DFT results

With r²SCAN, we obtain for a slab cut parallel to the (110) plane of ordered W0.4Mo0.6 (approximately 9 Å thick, with Co on the outermost Mo sites) (remark: doubtful) a work function of 4.51 eV.

With GGA-PBEsol, we obtain for the (1 1 0) facet of Nb1 Rh1 (Pmma) (film thickness 7.8 Å) a density of states within about 0.2 eV of the Fermi level of 0.891 states/eV per atom.

With AM05, we obtain for Ge1 O4 Pt1 (Cmmm) a volume of 10.3 Å³/atom.

With HISS+SOC, we obtain for the (0 1 0) facet of Pb4 S4 Se1 Sn1 (Imm2) (film thickness 8.9 Å) (remark: doubtful: it includes the strain energy of another functional's geometry) a surface energy of 0.19 J/m2.

Calculations on the (11-20) surface of AgInSeTe (R3m) (8.9 Å film) with HSE yield an electron affinity of 4.57 eV.

Calculations on a neutral I-on-Cl antisite (site 2 of 3) in Be2Cl3I (Cm) (36-atom cell) with DD-r2SCANH yield a calculated widest gap near the Fermi level of 8.082 eV and a calculated gap between filled and empty levels of 8.082 eV.

Calculations on Cu_Ti in geikielite (MgTiO3) (Cu doping level: 25%) with PBEsol+SOC yield a net spin moment of the cell of 0.999 μB, a largest spin moment on one atom of 0.402 μB and a largest orbital moment on one atom, in size of 0.028 μB.

Calculations on Co1 Fe5 Pt4 (Pmmm) with PET-OMat-S (machine-learned potential) yield a bulk modulus of 188 GPa.